Compound, System, Theory, Remark, Result
OH adsorbed on Rh(100), -, r²SCAN+rVV10//rev-vdW-DF2, the same calculation in rev-vdW-DF2 missed its lab check, E_form using H2O gas and H2 gas as references -0.45 eV
CpAl(CH3CH(CH2)CH3)2 on Al/Ru-terminated RuAl(110), -, RPBE//rev-vdW-DF2, "the same calculation in rev-vdW-DF2 missed its lab check; an adsorbate's ring lies on the surface, and has nearly left its metal", "formation energy relative to gas-phase Al(CH3CH(CH2)CH3)2Cp -0.63 eV; formation energy (reference species: Al(s), CH4(g), H2(g)) 12.22 eV"
atomic C adsorbed on Ir(211) precovered with 3.7 CHC per nm², 1.09 nm² cell, r²SCAN+rVV10//rev-vdW-DF2, the same calculation in rev-vdW-DF2 missed its lab check on clean surfaces; the search may have missed a lower arrangement of the layer, "E_form using CH4 gas and H2 gas as references 1.79 eV; change in adsorbate binding energy from the clean surface (positive = weakened, negative = strengthened) 0.51 eV"
SiH2CH3 adsorbed on a Co/Si-terminated CoSi(100) slab already carrying 1.3 iPr-amd per nm², "1.56 nm² cell, iPr-amd: N,N'-diisopropylacetamidinate", r²SCAN+rVV10//rev-vdW-DF2, the same calculation in rev-vdW-DF2 missed its lab check on clean surfaces; the slab's lower magnetic state isn't used, "formation energy relative to CH4(g), SiH4(g) and H2(g) -1.30 eV"
CH3N(CH)CH2_ads on platinum (111), -, r²SCAN+rVV10//rev-vdW-DF2, the same calculation in rev-vdW-DF2 missed its lab check, "formation energy relative to CH4(g), NH3(g) and H2(g) 2.39 eV"
near-interface O vacancy in a-SiO2/β-Ga2O3(-201), "1.7 Å into the β-Ga2O3 from interface 1, at a site bonded to 3 Ga, Fermi level at the VBM of β-Ga2O3, against O2 molecules", DFT (r2SCAN), one site in one model; not checked against measurements, formation energy of the +1 charge state 2.17 eV; formation energy of the 0 charge state 4.16 eV
In_i point defect near the interface of a-HfO2 on a-In3GaZn2O8, "5.3 Å into the amorphous HfO2 from interface 1, bonded to 6 O at charge +3, bonded to 1 Hf + 4 O at charge +1, Fermi level at the VBM of amorphous In3GaZn2O8, against tetragonal In", HISS, one site in one model; includes a wider rearrangement of the stack; the defect moves or rebonds away from this site; not converged with the cell's size; its depth differs with its charge; a hybrid's energy for a metal is a doubtful reference; not checked against measurements, formation energy of the +3 charge state -5.40 eV
Sb on Si's site near the interface of SiO2 on Si(001) (model 3), "1.2 Å into the amorphous SiO2 from interface 2, at a site bonded to 4 O, Fermi level at the VBM of Si, against rhombohedral Sb and Si", HISS, one site in one model; includes a wider rearrangement of the stack; not converged with the cell's size; not checked against measurements, formation energy of the +1 charge state 4.98 eV; formation energy of the 0 charge state 5.61 eV
oxygen vacancy near the interface between amorphous Al2O3 and ZnO(11-20), "0.6 Å into the ZnO from interface 2, at a site bonded to 1 Al + 3 Zn, Fermi level at the VBM of ZnO, against O2 molecules", hybrid DFT (HSE06), one site in one model; not checked against measurements, formation energy of the +2 charge state -0.75 eV; formation energy of the +1 charge state 1.98 eV; formation energy of the 0 charge state 4.27 eV
C on Si's site near the interface of SiO2 on the polar faces of 4H-SiC (model 3), "0.8 Å into the 4H-SiC from interface 1, the Si face, (0001), of 4H-SiC against SiO2, at a site bonded to 3 C + 1 O, Fermi level at the VBM of 4H-SiC, against graphite and Si", DFT (r2SCAN), one site in one model; its rebonding leaves an atom further out short of a bond; not checked against measurements, formation energy of the +2 charge state 5.99 eV
Ga at the As site near the cation-terminated In0.5Ga0.5As(001) interface with Al2O3 on top, "4.7 Å into the In0.5Ga0.5As from interface 2, the lower cation-terminated (001) face of In0.5Ga0.5As against Al2O3, at a site bonded to 2 Ga + 2 In, Fermi level at the VBM of In0.5Ga0.5As, against α-Ga and grey As", DFT (r2SCAN), one site in one model; not converged with the cell's size; not checked against measurements, formation energy of the +2 charge state 2.72 eV; formation energy of the 0 charge state 2.08 eV
Ge replacing Si near the interface of a SiO2 overlayer on Si3N4, "0.9 Å into the amorphous SiO2 from interface 2, at a site bonded to 1 N + 3 O, Fermi level at the VBM of amorphous Si3N4, against Ge and Si", HISS, one site in one model; not checked against measurements, formation energy of the 0 charge state 3.51 eV; formation energy of the -1 charge state 7.47 eV; formation energy of the -2 charge state 11.16 eV
CH3CH2C adsorbed on Al/Cu-terminated η2-CuAl(001) (axes b < c < a), -, r²SCAN+rVV10//rev-vdW-DF2, the same calculation in rev-vdW-DF2 missed its lab check, E_form using CH4 gas and H2 gas as references 2.94 eV
near-interface H_i at the InP(001)/pseudomorphic In0.5Ga0.5As interface, "7.0 Å into the InP from interface 1, bonded to 1 P at charge +1, bonded to 1 In at charge -1, Fermi level at the VBM of In0.5Ga0.5As, against H2 molecules", HISS, one site in one model; its depth differs with its charge; not checked against measurements, formation energy of the +1 charge state 0.42 eV; formation energy of the -1 charge state 2.49 eV
CH3CHOH on PF3-precovered Mo(110) (3.6 PF3/nm²), slab cell with a surface area of 1.12 nm², RPBE//rev-vdW-DF2, the same calculation in rev-vdW-DF2 missed its lab check on clean surfaces, "formation energy relative to CH4(g), H2O(g) and H2(g) 2.30 eV; change in adsorbate binding energy from the clean surface (positive = weakened, negative = strengthened) 0.16 eV"
silicon vacancy near the interface between SiO2 and Si0.5Ge0.5(001) strained to the Si lattice, "0.9 Å into the Si0.5Ge0.5 from interface 1, at a site bonded to 1 Ge + 2 O + 1 Si, Fermi level at the VBM of Si0.5Ge0.5, against Si", hybrid DFT (HSE06), one site in one model; the defect moves or rebonds away from this site; not converged with the cell's size; not checked against measurements, formation energy of the 0 charge state 0.79 eV